Simulation summary

- chlorine adatom on rhodium (110): transition-state theory on RPBE with PBEsol's prefactor (remark: the same calculation in r2SCAN+rVV10 missed its lab check on barriers) rate per path of hopping in the easiest direction (25 °C) 2.4e+07 s⁻¹, rate per path of hopping in the easiest direction (100 °C) 2.9e+08 s⁻¹, rate per path of hopping in the easiest direction (250 °C) 4.9e+09 s⁻¹, rate per path of hopping in the easiest direction (400 °C) 2.3e+10 s⁻¹
- fluorinated rutile TiO2(110), with 5.2 terminal F and 5.2 bridging F per nm², band of the Ti-F stretch of F bonded to Ti (one mode per cell), 1.1 nm² supercell: PBEsol (remark: such values missed their lab check in r2SCAN+rVV10; one of several forms of this termination) harmonic wavenumber 757 cm-1
- C (Fd-3m), Al on C's site next to Be on C's site, in its lowest form at each charge: HSE06 change in formation energy at a hydrostatic volume change of -1.5% (charge +1, Fermi level at the valence band top) 410 meV, change in formation energy at a hydrostatic volume change of +1.5% (charge +1, Fermi level at the valence band top) -406 meV, change in formation energy at -2% biaxial strain in the (001) plane in the most favourable orientation (charge +1, Fermi level at the valence band top) 1061 meV, change in formation energy at +2% biaxial strain in the (001) plane in the most favourable orientation (charge +1, Fermi level at the valence band top) -742 meV, change in formation energy at -1% strain under uniaxial stress along [110] in the most favourable orientation (charge +1, Fermi level at the valence band top) 204 meV, change in formation energy at +1% strain under uniaxial stress along [110] in the most favourable orientation (charge +1, Fermi level at the valence band top) -259 meV
- WN (Pm-3m), interstitial Cl, Cl takes a site of N and pushes that atom out, under 1 bar of Cl2, if no compound forms: PBEsol on rescaled r2SCAN geometries (remark: not checked against measurements; the lowest interstitial has a host atom off its site, which may take a high barrier to reach; in the undisturbed crystal it would dissolve less, bind to vacancies much more strongly and perhaps move faster) log10 of the solubility in Cl atoms per host atom (100 °C) -44.9, log10 of the solubility in Cl atoms per host atom (400 °C) -26.8, log10 of the solubility in Cl atoms per host atom (800 °C) -18.3
- HfZrO₄ (Pc, monoclinic), Ga–vacancy complex (GaHf–VO), polar orthorhombic phase, Hf and Zr in alternate (001) planes, charge +2, spin 1/2, on the O site with 2 Hf and 1 Zr at a mean 2.11 Å, about C1 symmetry, nucleus: Ga with 5 O at 1.88 to 2.12 Å, part of the defect, 2.01 Å from the atom with the most spin: DD-PBE0 on HSE06 geometries net spin on the atom (in its Voronoi cell) -0.009 electrons
- Si₃H₈(a) → SiH₃SiH₂(a) + SiH₃(a) on Si-terminated TaSi₂(101̄2) with 7.9 adsorbed CH₃ per nm², 1.53 nm² surface supercell: harmonic transition-state theory on optB88-vdW//rev-vdW-DF2 (remark: the same calculation in rev-vdW-DF2 missed its lab check on clean surfaces' barriers; the layer has a lower arrangement that the search missed; the surface itself rearranges; counts from the reactant's rearranged layer; the top may be too high, as its layer is in a higher form than the reactant's; any barrier to entering the layer is left out; further bonds break past the saddle) log10 of the reaction probability per collision from the gas (300 °C, if the layer doesn't block it) -13.0
- AlN, Ga–Li complex (GaAl–LiAl), charge +1, spin 3/2, about Cs symmetry, nucleus: N with 2 Al at 1.89 Å, 1 Ga at 1.96 Å and 1 Li at 2.08 Å, 3.48 Å from the atom with the most spin: r2SCAN on HSE06 geometries (remark: in a test radical the isotropic part was over 25% off the all-electron value) isotropic ¹⁴N hyperfine coupling a 13.0 MHz, axial ¹⁴N hyperfine coupling b (A∥ = a + 2b) 10.2 MHz
- ZnO, Ag–Mg complex (AgZn–MgZn), charge 0, spin 1/2, about C1 symmetry, nucleus: Mg with 4 O at 1.92 to 1.96 Å, part of the defect, 3.37 Å from the atom with the most spin: HSE06 (remark: the isotropic part lacks core polarization) isotropic ²⁵Mg hyperfine coupling a 0.65 MHz, axial ²⁵Mg hyperfine coupling b (A∥ = a + 2b) -0.12 MHz
- cristobalite-like GeSe₂ (I4̄2d, tetragonal), substitutional Cu impurity at the Ge site (CuGe), chemical potentials referenced to the elemental phases: HSE06 (remark: not checked against measurements) formation energy with Fermi level at valence band top (charge -3) 6.70 eV
- clean GaSb(110), neutral Se atom on Sb's site, 1.58 nm² cell: HSE06-D3(BJ)//r2SCAN+rVV10 (remark: r2SCAN+rVV10 missed its lab check; may include the trapping of the dopant's carrier) segregation energy from the sixth atomic layer to the top atomic layer (negative if favourable) -0.99 eV, segregation energy from the sixth atomic layer to the second atomic layer (negative if favourable) -0.44 eV, segregation energy from the sixth atomic layer to the third atomic layer (negative if favourable) -0.09 eV, segregation energy from the sixth atomic layer to the fourth atomic layer (negative if favourable) -0.21 eV
- OH-terminated amorphous SiO₂ (4.1 OH nm⁻²), reaction O-H* + O-SnMe(NMe2)2* → (O)2SnMe(NMe2)* + HNMe2 (later ligand exchange; following O-H* + SnMe(NMe2)3 → O-SnMe(NMe2)2* + HNMe2; the grafted Sn is bonded to one O of the surface), 1.45 nm² surface cell: r2SCAN+rVV10 (remark: one patch of a glass that a learned potential made) H-N distance at the transition state (a bond that the reaction forms) 1.29 Å, Sn-O distance at the transition state (a bond that the reaction forms) 3.34 Å, O-H distance at the transition state (a bond that the reaction breaks) 1.20 Å, Sn-N distance at the transition state (a bond that the reaction breaks) 2.11 Å, lower bound on the transition state's imaginary frequency 355 cm-1
- non-crystalline Ga-Zn oxide of metal composition Ga:Zn = 1:2, O atom (neighbours Ga at 1.95 Å (which has 4 O), Ga at 1.95 Å (4 O), Ga at 1.97 Å (3 O), Zn at 2.20 Å (4 O); 2.59 Å from the defect) at an O vacancy (charge 0; the missing O was bonded to 2 Ga and 2 Zn; nearest metals Ga at 1.6 Å, Ga at 1.7 Å, Zn at 2.6 Å, Zn at 2.8 Å and Zn at 3.3 Å): r2SCAN with a full core hole (remark: such values missed their lab check; a learned potential made the glass; includes a lasting rearrangement of the glass) shift of the onset of the O K-edge absorption (relative to the same atom without the defect) 0.14 eV, shift of the centroid of the O K-edge absorption (relative to the same atom without the defect) -0.34 eV
- the reaction CH3CH(CH3)NH* → CH3CH(CH3)N* + H* on Al/Cu-terminated η2-CuAl(001) (axes b < c < a): optB88-vdW//rev-vdW-DF2 (remark: not checked against measurements) reaction energy (each species adsorbed separately) 0.68 eV
- TS of the protolysis Sn(OH)Cl₃(g) + H₂O(g) → Sn(OH)₂Cl₂(g) + HCl(g), singlet-state reaction: ωB97X-D3(BJ) H-Cl distance (forming bond) 1.49 Å, H-Cl Mayer bond order (forming bond) 0.60
- Si, Pt–Sb complex (PtSi–SbSi), most stable configuration of each charge state: r2SCAN relaxation volume (charge +1, Fermi level at the valence band top) 10.5 Å³, relaxation volume (charge +1, Fermi level at the conduction band bottom) 7.7 Å³, slope of the formation energy with tensile biaxial strain in the (001) plane (charge +1, Fermi level at the valence band top) -80 meV/%, slope of the formation energy with tensile strain under uniaxial stress along [110] (charge +1, Fermi level at the valence band top, minimum over orientations) -97 meV/%, slope of the formation energy with tensile strain under uniaxial stress along [110] (charge +1, Fermi level at the valence band top, maximum over orientations) 22 meV/%
- bare α-Al₂O₃ (0001) substrate, surface Al atom (bonded to 3 O and H; 0.3 Å above the adsorbate-free surface's top heavy atom) beside intact adsorbed BH3, adsorbate coverage of 0.73 per nm²: PBEsol ΔSCF on r2SCAN+rVV10 geometries (remark: its lab check passed, but had no case like this; its calibration, in a metal, may not carry over) core-level Al 2p3/2 binding energy (from the vacuum level of the adsorbate-free surface, calibrated to one measured line) 78.83 eV
- aqueous cleavage of the Si-Ge bond of SiH-Ge at a corner of a ten-atom cage cut from silicon and capped with H, as on a (111) face, with Si elsewhere (a cluster model of SiGe) by F⁻, 3 added explicit waters, c(etchant) = 1 mol/L, along the associative path: r2SCAN-D4/SMD//B3LYP-D4 (remark: this method missed its lab check; no saddle was found, so a constrained structure stands in for it) Gibbs energy of the second transition state relative to the separated reactants (Si-Ge breaks, 25 °C) 84.7 kJ/mol, Gibbs energy of the third transition state relative to the separated reactants (Si-O forms, 25 °C) 86.6 kJ/mol
- amorphous oxide with a metal composition of In:Ga:Zn = 1:4:1, Zn atom (bonded to 4 O; 3.93 Å from the defect) at an O vacancy (charge 0; the missing O was bonded to 2 Ga and 1 Zn; nearest metals Ga at 1.5 Å, Ga at 1.6 Å, Zn at 2.2 Å, Zn at 3.6 Å and Zn at 3.6 Å): LAK on r2SCAN geometries (remark: such values missed their lab check; a learned potential made the glass; the sign means little, as η is near 1) quadrupole coupling C_Q of ⁶⁷Zn -15.2 MHz
- neutral 180-degree domain wall in single-layer GeSe with the SnS structure, at +4% strain along the armchair axis with the other axis held, started between two rows, two walls per 6 cells: LDA (remark: not checked against measurements; the wall may be at a saddle, and functionals differ widely) wall energy (negative if stripes are preferred) 57.02 meV/Å, peak polar displacement between the walls as a share of the uniform layer's 0.79
- monoclinic ZrO₂ (P2₁/c, monoclinic), Ca–vacancy complex (CaZr–VO), charge +1, spin 1/2, on the O site with 3 Zr at a mean 2.09 Å, about C1 symmetry, nucleus: O with 3 Zr at 2.03 to 2.17 Å, 2.96 Å from the atom with the most spin: PBEsol on HSE06 geometries (remark: this charge is never the stable one) isotropic ¹⁷O hyperfine coupling a -1.79 MHz, axial ¹⁷O hyperfine coupling b (A∥ = a + 2b) -5.95 MHz, quadrupole coupling eQVzz/h of ¹⁷O -0.90 MHz, net spin on the atom (in its Voronoi cell) 0.037 electrons
- hexagonal La2O3 (P-3m1), Sr on La's site next to interstitial H, in its lowest form at each charge: HSE06 (remark: the pair may not be bound; not checked against measurements) relaxation volume (charge -2, Fermi level at the valence band top) 7.6 Å³, relaxation volume (charge -2, Fermi level at the conduction band bottom) 6.0 Å³, slope of the formation energy with tensile biaxial strain in the (001) plane (charge -2, Fermi level at the valence band top) -156 meV/%, slope of the formation energy with tensile strain under uniaxial stress along [100] (charge -2, Fermi level at the valence band top, minimum over orientations) -30 meV/%, slope of the formation energy with tensile strain under uniaxial stress along [100] (charge -2, Fermi level at the valence band top, maximum over orientations) -19 meV/%
- Pca2₁ ZrO₂ with La on 6.25% and Mo on 3.12% of the cation sites, unstressed, one Zr₂₉La₂MoO₆₄ SQS, uniform polarization inversion, polar → tetragonal → reversed polar: r2SCAN+rVV10 mean travel of the anions relative to the cations 0.552 Å, effective charge of an anion over its travel -1.97 e
- breaking of the silicon-silicon bond in Si(SiH₃)(OH)₂-SiH₃ (a molecular model of silicon) by the F⁻ ion in water, no further explicit waters, etchant at 1 mol/L, associative path: LC-ωPBE-D3(BJ)/SMD//B3LYP-D4 (remark: this method missed its lab check; with so few waters the separated reactants lie too high, so the etchant seems too reactive) Gibbs energy of the reactant complex relative to the separated reactants (25 °C) -36.6 kJ/mol, Gibbs energy of the first transition state relative to the separated reactants (Si-F forms, 25 °C) -14.8 kJ/mol, Gibbs energy of the first intermediate relative to the separated reactants (adduct, 25 °C) -39.5 kJ/mol, Gibbs energy of the second transition state relative to the separated reactants (Si-Si breaks, 25 °C) -22.9 kJ/mol, Gibbs energy of the second intermediate relative to the separated reactants (with the bond broken and a new group on the center, 25 °C) -33.0 kJ/mol, Gibbs energy of the third transition state relative to the separated reactants (H transfer, 25 °C) -31.8 kJ/mol
- polar orthorhombic (Pca21) HfO₂ with Ca on 6.25% of the cation sites and compensating vacancies on 3.12% of the O sites, (111) epitaxial film, biaxial strain of -2%, alloy modelled by one Hf₃₀Ca₂O₆₂ SQS, spatially uniform switching via a tetragonal structure: r2SCAN+rVV10 (remark: not checked against measurements; the tetragonal structure is distorted) switching barrier 57.8 meV per formula unit, energy of the reversed state relative to the start, with the dopants left in place 50.5 meV per formula unit, spontaneous polarization (half the charge switched along c) 47.5 μC/cm², spontaneous polarization (normal to the film) 28.2 μC/cm²